Calculated properties

compound  system  functional  remark  stable charge across the gap of amorphous Si3N4 [e]
near-interface O vacancy in SiO2/Si3N4  layer: amorphous SiO2, distance from interface 2: 5.2 Å, bonded atoms: 2 Si  r2SCAN  one site in one model; shallow levels aren't counted  0.00